Relaxed structures from a DFT study of MgZnO2 (Pmc21) with Sb on 12.5% of the Zn sites (2.6×10²¹ cm⁻³); ordered alloy, periodic array of neutral dopants, at the undoped r2SCAN lattice

They can include metastable forms, forms that only their symmetry keeps from distorting, and reference structures, such as a clean host or a free molecule. Many lattices were held, and may come from another functional.

A doped cell (8 Mg, 16 O, 1 Sb and 7 Zn atoms), relaxed in r2SCAN on the undoped crystal's lattice:
32
Lattice="0 -5.614 5.1527 0 5.614 5.1527 -6.5291 0 -5.1527" pbc="T T T"
O -4.897 -1.852 -2.054
O -6.45 0.86 -1.83
O -3.344 0.86 -1.83
Zn -4.897 -1.847 -0.096
Mg -6.509 0.964 0.142
Mg -3.285 0.964 0.142
O -4.897 -3.836 0.162
Zn -4.897 3.83 0.205
O -6.49 -0.939 0.626
O -3.304 -0.939 0.626
O -4.897 1.921 0.647
O -1.617 1.865 0.581
Sb -4.897 -3.487 2.408
Zn -1.769 -3.71 2.565
Mg -0.023 -0.969 2.62
Mg -3.225 -0.92 2.585
Zn -1.495 1.904 2.565
Mg -3.242 4.645 2.62
Zn -4.897 1.844 2.662
O -3.157 0.957 3.062
O -1.643 -1.851 3.212
O -1.622 3.763 3.212
O -4.897 -1.527 3.406
Mg -0.078 -4.694 5.019
Mg -3.186 0.92 5.019
Zn -1.617 -1.868 5.191
Zn -1.648 3.746 5.191
O -1.648 1.865 5.733
O -3.204 -0.865 5.822
O -0.061 4.749 5.822
Mg -0.039 -0.92 7.738
O -0.108 0.957 8.214

A doped cell (8 Mg, 16 O, 1 Sb and 7 Zn atoms), relaxed in r2SCAN on the undoped crystal's lattice:
32
Lattice="0 -5.614 5.1527 0 5.614 5.1527 -6.5291 0 -5.1527" pbc="T T T"
O -4.897 -1.764 -2.107
O -6.422 0.893 -1.716
O -3.372 0.893 -1.716
O -4.897 -3.803 -0.199
Zn -4.897 -1.85 -0.123
Mg -6.505 0.943 0.281
Mg -3.289 0.943 0.281
Zn -4.897 3.788 0.298
O -1.603 1.86 0.607
O -6.482 -0.986 0.66
O -3.312 -0.986 0.66
O -4.897 1.903 0.768
Sb -4.897 -3.644 2.438
Zn -1.767 -3.74 2.589
Mg -3.241 -1.013 2.612
Mg -0.048 -0.93 2.636
Zn -1.497 1.874 2.589
Mg -3.217 4.684 2.636
Zn -4.897 1.861 2.801
O -3.113 0.86 3.022
O -1.629 -1.885 3.231
O -1.635 3.729 3.231
O -4.897 -1.811 3.405
Mg -0.08 -4.681 4.991
Mg -3.184 0.933 4.991
Zn -1.62 -1.876 5.213
Zn -1.645 3.738 5.213
O -3.214 -0.847 5.818
O -1.662 1.86 5.759
O -0.051 4.767 5.818
Mg -0.024 -1.013 7.765
O -0.151 0.86 8.175

A doped cell (8 Mg, 16 O, 1 Sb and 7 Zn atoms, net moment 1 μB), relaxed in r2SCAN on the undoped crystal's lattice:
32
Lattice="0 -5.614 5.1527 0 5.614 5.1527 -6.5291 0 -5.1527" pbc="T T T"
O -4.895 -1.855 -2.078
O -6.445 0.85 -1.839
O -3.321 0.842 -1.835
Zn -4.9 -1.849 -0.12
O -4.898 -3.835 0.107
Mg -6.505 0.961 0.131
Mg -3.285 0.952 0.127
Zn -4.896 3.818 0.192
O -3.305 -0.952 0.615
O -6.496 -0.943 0.601
O -4.893 1.913 0.642
O -1.616 1.855 0.565
Sb -4.916 -3.485 2.372
Zn -1.489 1.892 2.548
Zn -1.772 -3.733 2.554
Mg -0.023 -0.975 2.604
Mg -3.223 -0.936 2.573
Mg -3.238 4.641 2.602
Zn -4.891 1.833 2.659
O -3.146 0.94 3.046
O -1.639 -1.869 3.191
O -1.623 3.748 3.197
O -4.897 -1.549 3.388
Mg -0.079 -4.702 4.995
Mg -3.185 0.915 5.005
Zn -1.618 -1.88 5.17
Zn -1.649 3.739 5.175
O -1.646 1.86 5.721
O -3.202 -0.874 5.801
O -0.061 4.742 5.804
Mg -0.04 -0.939 7.715
O -0.104 0.938 8.19

A doped cell (8 Mg, 16 O, 1 Sb and 7 Zn atoms), relaxed in r2SCAN on the undoped crystal's lattice:
32
Lattice="0 -5.614 5.1527 0 5.614 5.1527 -6.5291 0 -5.1527" pbc="T T T"
O -4.897 -1.893 -2.045
O -6.451 0.825 -1.854
O -3.343 0.825 -1.854
Zn -4.897 -1.874 -0.091
Mg -6.513 0.937 0.116
Mg -3.281 0.937 0.116
O -4.897 -3.871 0.232
Zn -4.897 3.806 0.182
O -6.491 -0.962 0.62
O -3.302 -0.962 0.62
O -1.615 1.834 0.575
O -4.897 1.893 0.621
Sb -4.897 -3.495 2.422
Zn -1.77 -3.73 2.559
Mg -0.019 -1.007 2.613
Mg -3.222 -0.927 2.581
Zn -4.897 1.813 2.632
Zn -1.495 1.884 2.559
Mg -3.245 4.607 2.613
O -3.159 0.952 3.069
O -1.647 -1.872 3.208
O -1.618 3.742 3.208
O -4.897 -1.483 3.407
Mg -0.073 -4.728 5.024
Mg -3.192 0.886 5.024
Zn -1.615 -1.898 5.185
Zn -1.649 3.716 5.185
O -1.649 1.834 5.728
O -3.201 -0.901 5.821
O -0.063 4.713 5.821
Mg -0.042 -0.927 7.734
O -0.105 0.952 8.222

A doped cell (8 Mg, 16 O, 1 Sb and 7 Zn atoms, net moment 1 μB), relaxed in r2SCAN on the undoped crystal's lattice:
32
Lattice="0 -5.614 5.1527 0 5.614 5.1527 -6.5291 0 -5.1527" pbc="T T T"
O -4.897 -1.876 -2.06
O -6.466 0.827 -1.85
O -3.327 0.827 -1.85
Zn -4.897 -1.852 -0.106
Mg -6.512 0.95 0.114
Mg -3.282 0.95 0.114
O -4.897 -3.845 0.19
Zn -4.897 3.817 0.175
O -6.494 -0.948 0.611
O -3.299 -0.948 0.611
O -1.616 1.849 0.57
O -4.897 1.907 0.62
Sb -4.897 -3.472 2.395
Zn -1.774 -3.73 2.555
Mg -0.021 -0.993 2.603
Mg -3.22 -0.925 2.571
Zn -4.897 1.825 2.633
Zn -1.49 1.884 2.555
Mg -3.243 4.621 2.603
O -3.16 0.953 3.057
O -1.643 -1.869 3.197
O -1.621 3.745 3.197
O -4.897 -1.488 3.392
Mg -0.074 -4.71 5.013
Mg -3.191 0.904 5.013
Zn -1.615 -1.885 5.174
Zn -1.649 3.729 5.174
O -1.648 1.849 5.723
O -3.203 -0.887 5.806
O -0.062 4.727 5.806
Mg -0.044 -0.925 7.724
O -0.105 0.953 8.21
